DFT results

In$_5$O$_4$Sc (space group R-3m, no. 166)
functional: DFT (r2SCAN)
density: 6.45 g/cm³
energy above competing phases: 52 meV/atom
cohesive energy: 4.42 eV/atom
states at Fermi level: 0.16 per eV per atom

BaNbO$_4$Rb (space group Pnma, no. 62)
functional: DFT (r2SCAN)
density: 4.67 g/cm³
energy above competing phases: -5 meV/atom
cohesive energy: 5.80 eV/atom